First-principles data

LiBeP (space group P-6m2); r²SCAN; ρ<sub>calc</sub> 2.075 g/cm^3; ⟨d<sub>NN</sub>⟩ 2.352 angstrom; length of lattice vector a 3.809 angstrom; cell length c 2.990 angstrom; average nearest-neighbor distance at the 12-coordinate Be site 2.659 angstrom; vs experiment: LiBeP (anti-PbFCl type, P4/nmm): density = 1.98 g/cm³
MgCdB4 (space group Pmmm); DFT-LDA (remark: doubtful: it includes the strain energy of another functional's geometry); energy of mixing ΔE<sub>mix</sub> (reference states: MgB<sub>2</sub> and CdB<sub>2</sub>, both in space group P6/mmm) 1.960 meV/atom